At the r2SCAN+SOC level, the (001) surface of BaHfSe3 (space group Cmcm) (10.4 Å film) (remark: doubtful: it includes the strain energy of another functional's geometry) shows a specific surface energy of 0.39 J m-2. According to r2SCAN meta-GGA, a neutral oxygen vacancy defect (next to 1 Ir) in tetragonal IrBa2O4 (space group I4/mmm) (35-atom host supercell, chemical potentials taken from the elemental phases) (remark: doubtful: two programs disagree under PBEsol) has a ΔEf of 3.78 eV. According to HSE06 hybrid DFT, a (100)-oriented surface of tetragonal Hg3STe2 (space group I-4m2) (4.5 Å slab) has a theoretical band gap Eg of 1.61 eV. At the SevenNet-0 (machine-learned potential) level, the neutral lithium self-interstitial in orthorhombic ordered Rb0.5Li0.5Br (space group Immm) (40-atom host supercell, chemical potentials taken from the elemental phases) shows a ΔEf of -0.94 eV. At the DFT (PBEsol) level, a (101)-oriented surface of tetragonal K2SCl4Br2 (space group I4/m) (11.3 Å slab) shows a specific surface energy of 0.07 J m-2. At the DFT (PBEsol) level, orthorhombic Cd2Mg6KRbP6 (space group Fmm2) (remark: doubtful) shows a reciprocal of the direction-averaged inverse hole effective mass of 0.785 m0. According to DFT (PBEsol), the (100) surface of Zr2TaGe2 (space group P4/mbm) (6.9 Å film) has an electronic density of states near the Fermi level (within about 0.2 eV) of 1.050 states/eV per atom. According to PET-OMAD-S (machine-learned potential), monoclinic Pd8Mg6SbAs (space group P2/m) has a bulk modulus K of 109 GPa. At the DFT (PBEsol) level, a neutral silicon vacancy defect (next to 8 Nb and 2 V) in monoclinic VNb4Si3 (space group C2/c) (32-atom host supercell, chemical potentials taken from the elemental phases) shows a ΔEf of 4.43 eV. At the HSE06 hybrid DFT level, a (110)-oriented surface of tetragonal Ni2PdFeMn2 (space group P4mm) (7.7 Å slab) shows a magnetic moment per atom of 2.28 μB per atom. At the r2SCAN meta-GGA level, a neutral germanium antisite on the tin site (site 2 of 3) in tetragonal ordered Sn0.6Ge0.4 (space group I-4m2) (30 atoms/cell) shows an electronic density of states near the Fermi level (within about 0.4 eV) of 0.066 states/eV per atom. At the BLYP+D3 level, In3Al2NP4 (space group Cm) shows a theoretical largest spacing between adjacent energy levels near the Fermi level of 0.577 eV and a theoretical occupied-unoccupied gap of 0.577 eV. At the r2SCAN meta-GGA level, a neutral ruthenium vacancy defect (next to 2 Pt and 10 Ru) in hexagonal PtRu5 (space group P-62m) (36 atoms/cell) shows an electronic density of states near the Fermi level (within about 0.4 eV) of 0.919 states/eV per atom. According to PBEsol+SOC, a (101)-oriented surface of tetragonal MnTl2Cl2Br4 (space group I4/mmm) (5.7 Å slab) (remark: doubtful: it includes the strain energy of another functional's geometry) has a specific surface energy of 0.05 J m-2. According to HSE06 hybrid DFT, a (100)-oriented surface of tetragonal In3PtBa (space group P4/nmm) (9.6 Å slab) (remark: doubtful: it includes the strain energy of another functional's geometry) has a specific surface energy of 0.72 J m-2. According to DFT (PBEsol), Zr2PtGe2 (space group P4/mbm) has an electronic density of states near the Fermi level (within about 0.2 eV) of 0.504 states/eV per atom. At the optB88-vdW level, a (11-20)-oriented surface of trigonal Zn2Ag2SrBa (space group P-3m1) (4.6 Å slab) (remark: doubtful: it includes the strain energy of another functional's geometry) shows a specific surface energy of 0.95 J m-2. According to optB88-vdW, a neutral magnesium vacancy defect in monoclinic AlGa3Mg2O8 (space group C2/m) (28-atom host supercell, chemical potentials taken from the elemental phases) (remark: doubtful: it includes the strain energy of another functional's geometry) has a ΔEf of 9.09 eV. At the GW (G0W0@PBE) level, a two-dimensional structure of monoclinic MoWS3Te (space group Pm) (2-layer-thick film) shows a theoretical minimum direct energy gap of 1.968 eV. According to r2SCAN meta-GGA, a neutral Ir vacancy (8-fold site) in Sc4Ir3Ag (space group P4/mmm) (32-atom cell) has a mean outward displacement of first-shell atoms from the defect site of -0.031 angstrom and a largest host-atom relaxation distance of 0.102 angstrom. At the r2SCAN meta-GGA level, monoclinic WNbB (space group P21/m) shows a volume per atom of 12.9 Å3/atom. According to r2SCAN meta-GGA, a (11-20)-oriented surface of trigonal PtNi (space group P3m1) (6.7 Å slab) has a vacuum work function of 4.79 eV. According to SCAN, monoclinic Bi4RuMn (space group P2/m) has an electronic density of states near the Fermi level (within about 0.4 eV) of 0.579 states/eV per atom, a DOS spin polarization near EF of 0.51 % and a largest local spin magnetic moment μ_spin of 3.930 Bohr magnetons. According to r2SCAN meta-GGA, a neutral arsenic vacancy defect (site 1 of 4) in trigonal ordered InP0.5As0.5 (space group P3m1) (48 atoms/cell) (remark: doubtful: the moment doesn't fit the electron count, so bands are partly filled on this k-mesh) has a net spin magnetic moment per cell of 0.876 Bohr magnetons and a largest local spin magnetic moment μ_spin of 0.082 Bohr magnetons. According to r2SCAN meta-GGA, a (10-10)-oriented surface of hexagonal Sn2Ga3NiY3 (space group P-62m) (6.2 Å slab) has a vacuum work function of 3.59 eV. At the DFT (PBEsol) level, a (11-20)-oriented surface of rhombohedral InAsF6 (space group R-3) (11.4 Å slab) shows an electron affinity χ of 4.31 eV. At the PET-OMat-S (machine-learned potential) level, a (0001)-oriented surface of rhombohedral PtFe3 (space group R-3m) (4.3 Å slab) shows a specific surface energy of 2.23 J m-2. At the vdW-DF2 level, nitrogen-site oxygen (site 1 of 2) in rhombohedral ZrHf2N2 (space group R3m) (1 of 14 replaced) (remark: doubtful: it includes the strain energy of another functional's geometry) shows a substitution energy E_sub of -2.01 eV. At the r2SCAN meta-GGA level, Ni substituting for Ru in Y2RuCo (space group P4/mmm) (1 in 8) shows an electronic density of states near the Fermi level (within about 0.4 eV) of 0.572 states/eV per atom. At the rSCAN level, niobium-site tungsten in cubic V2Nb (space group Fd-3m) (1 of 8 replaced) (remark: doubtful: it includes the strain energy of another functional's geometry) shows a substitution energy E_sub of -0.08 eV. At the DFT-LDA level, uranium-site strontium in hexagonal ReUB3 (space group P63/mmc) (1 of 6 replaced) shows an electronic density of states near the Fermi level (within about 0.4 eV) of 0.510 states/eV per atom. At the r2SCAN+D3(BJ) level, ZrSnSSe3 (space group Pm) shows a theoretical minimum direct energy gap of 1.256 eV.